First-principles data

crystal, symmetry, case, functional, remark, result
BaAl₂Se₂Te₂, "Cccm, no. 66", +2% [100] uniaxial strain, DFT-r2SCAN, -, volume 33.4 Å³ per atom
Cd₂HgZnSe₄, "Cm, no. 8", "biaxially strained by +1.6% in the (001) plane, cell otherwise fixed", Stillinger-Weber (force field), -, "energy relative to the unstrained cell 5.476 meV/atom; mean in-plane stress, positive in tension 2.016 GPa"
Li₂ZnGeSe₄, "I4̄2m, no. 121", -, DFT-PBEsol, without LO-TO splitting, highest zone-center phonon 375 cm⁻¹
InBiTa2O8, P-1, +1.6% biaxial strain in the (001) plane, r2SCAN+SOC, -, calculated smallest direct gap 3.446 eV
Zn₄Sb₂IBr, "I4̄, no. 82", -, M06-SX, -, calculated band gap 1.93 eV
Li₂TlI₃, "P4̄m2, no. 115", under 4 GPa, DFT-PBEsol, -, mean electronic relative permittivity 5.051; long-wavelength refractive index (mean over directions) 2.247; birefringence (extraordinary less ordinary index) -0.109; lowest optical phonon at the zone centre (negative if imaginary) 11.60 cm⁻¹
MoSeTe, "P3̄m1, no. 164", -, PBEsol+DMFT, -, largest lasting moment of a d shell in the paramagnet 0.266 μB; largest instantaneous moment of a d shell 1.875 μB; mass enhancement of the quasiparticles 1.173
K₂RbNbO₄, "I4̄, no. 82", -, DFT-PBEsol, -, formation energy -2.19 eV per atom